DFT results

Task: estimate the ωB97X-D3(BJ) result for gaseous TaI5⁻ (doublet, anion of: tantalum pentaiodide).
Answer: zero-point energy 0.083 eV, lowest harmonic wavenumber 21 cm-1 and highest harmonic wavenumber 222 cm-1

Q: What does ωB97X-D3(BJ) give for gaseous NiBr(NH2)⁻ (doublet, anion of: amidobromonickel)?
A: The zero-point energy is 0.651 eV, the lowest harmonic wavenumber is 92 cm-1 and the highest harmonic wavenumber is 3642 cm-1.

Q: What does ωB97X-D3(BJ) give for gaseous GeF2Cl⁻ (singlet, anion of: chlorodifluorogermyl radical)?
A: The zero-point energy is 0.126 eV.

Task: estimate the ωB97X-D3(BJ) result for gaseous Sn(OH) (name: hydroxotin).
Answer: zero-point energy 0.323 eV

Task: estimate the ωB97X-D3(BJ) result for gaseous SO2I2⁻ (doublet, anion of: diiododioxosulfur).
Answer: zero-point energy 0.255 eV, lowest harmonic wavenumber 43 cm-1 and highest harmonic wavenumber 1356 cm-1

Task: estimate the ωB97X-D3(BJ) result for gaseous SiMe2(OtBu)⁺ (singlet, cation of: (tert-butoxo)dimethylsilicon).
Answer: zero-point energy 5.485 eV

Task: estimate the ωB97X-D3(BJ) result for gaseous W(C2Me2)(CO)4⁻ (doublet, anion of: (2-butyne)tetracarbonyltungsten).
Answer: zero-point energy 3.197 eV

Q: What does ωB97X-D3(BJ) give for gaseous InMe2(CH2SiMe3)⁺ (doublet, cation of: dimethyl(trimethylsilylmethyl)indium)?
A: The zero-point energy is 5.690 eV.

Task: estimate the ωB97X-D3(BJ) result for gaseous SbH2I⁻ (doublet, anion of: dihydridoiodoantimony).
Answer: zero-point energy 0.337 eV

Task: estimate the ωB97X-D3(BJ) result for gaseous PdH (name: palladium monohydride).
Answer: zero-point energy 0.123 eV and harmonic wavenumber 1981 cm-1

Task: estimate the ωB97X-D3(BJ) result for gaseous GaCl2(OMe) (name: dichloro(methoxo)gallium).
Answer: zero-point energy 1.220 eV, lowest harmonic wavenumber 55 cm-1 and highest harmonic wavenumber 3120 cm-1

Q: What does ωB97X-D3(BJ) give for gaseous SnMeF (name: fluoro(methyl)tin)?
A: The zero-point energy is 0.995 eV, the lowest harmonic wavenumber is 90 cm-1 and the highest harmonic wavenumber is 3150 cm-1.

Task: estimate the ωB97X-D3(BJ) result for gaseous MoCp2Cl (name: chlorobis(cyclopentadienyl)molybdenum).
Answer: zero-point energy 4.703 eV

Q: What does ωB97X-D3(BJ) give for gaseous TiH3⁺ (triplet, rearranged, cation of: titanium trihydride)?
A: The zero-point energy is 0.514 eV.

Task: estimate the ωB97X-D3(BJ) result for gaseous RhMe(CO)⁺ (doublet, cation of: carbonyl(methyl)rhodium).
Answer: zero-point energy 1.202 eV, lowest harmonic wavenumber 101 cm-1 and highest harmonic wavenumber 3190 cm-1

Q: What does ωB97X-D3(BJ) give for gaseous MoOCl3⁺ (singlet, cation of: trichlorooxomolybdenum)?
A: The zero-point energy is 0.227 eV, the lowest harmonic wavenumber is 132 cm-1 and the highest harmonic wavenumber is 1163 cm-1.

Task: estimate the ωB97X-D3(BJ) result for gaseous CoMe (name: methylcobalt).
Answer: zero-point energy 0.937 eV, lowest harmonic wavenumber 531 cm-1 and highest harmonic wavenumber 3140 cm-1

Task: estimate the ωB97X-D3(BJ) result for gaseous InMePh (name: methyl(phenyl)indium).
Answer: zero-point energy 3.420 eV

Q: What does ωB97X-D3(BJ) give for gaseous PEt3⁺ (doublet, cation of: triethylphosphine)?
A: The zero-point energy is 5.462 eV.

Q: What does ωB97X-D3(BJ) give for gaseous YCl3(NH3) (name: amminetrichloroyttrium)?
A: The zero-point energy is 1.128 eV, the lowest harmonic wavenumber is 65 cm-1 and the highest harmonic wavenumber is 3599 cm-1.

Q: What does ωB97X-D3(BJ) give for gaseous C2F3⁻ (singlet, anion of: trifluorovinyl radical)?
A: The zero-point energy is 0.417 eV, the lowest harmonic wavenumber is 241 cm-1 and the highest harmonic wavenumber is 1675 cm-1.

Task: estimate the ωB97X-D3(BJ) result for gaseous AlH(iPr)⁺ (singlet, cation of: hydrido(isopropyl)aluminium).
Answer: zero-point energy 2.719 eV

Task: estimate the ωB97X-D3(BJ) result for gaseous GaMe2(GeH3)⁻ (doublet, anion of: (germyl)dimethylgallium).
Answer: zero-point energy 2.518 eV

Q: What does ωB97X-D3(BJ) give for gaseous PCl2(OEt) (name: dichloro(ethoxy)phosphine)?
A: The zero-point energy is 2.054 eV.

Q: What does ωB97X-D3(BJ) give for gaseous MoCl5(OH)⁻ (doublet, anion of: pentachloro(hydroxo)molybdenum)?
A: The zero-point energy is 0.547 eV, the lowest harmonic wavenumber is 74 cm-1 and the highest harmonic wavenumber is 3777 cm-1.

Q: What does ωB97X-D3(BJ) give for gaseous ZrOBr2⁺ (doublet, cation of: dibromooxozirconium)?
A: The zero-point energy is 0.123 eV.

Task: estimate the ωB97X-D3(BJ) result for gaseous Si(vinyl)F⁻ (doublet, anion of: fluoro(vinyl)silicon).
Answer: zero-point energy 1.168 eV, lowest harmonic wavenumber 170 cm-1 and highest harmonic wavenumber 3188 cm-1

Task: estimate the ωB97X-D3(BJ) result for gaseous GeCl2(NMe3) (name: dichloro(trimethylamine)germanium).
Answer: zero-point energy 3.456 eV

Task: estimate the ωB97X-D3(BJ) result for gaseous TaH3⁻ (quartet, anion of: tantalum trihydride).
Answer: zero-point energy 0.370 eV

Q: What does ωB97X-D3(BJ) give for gaseous Zr(OtBu)⁻ (triplet, anion of: (tert-butoxo)zirconium)?
A: The zero-point energy is 3.397 eV.

Q: What does ωB97X-D3(BJ) give for gaseous BF2Cl (name: chlorodifluoroborane)?
A: The zero-point energy is 0.296 eV.

Task: estimate the ωB97X-D3(BJ) result for gaseous WF2Cl3⁻ (triplet, anion of: trichlorodifluorotungsten).
Answer: zero-point energy 0.209 eV, lowest harmonic wavenumber 96 cm-1 and highest harmonic wavenumber 658 cm-1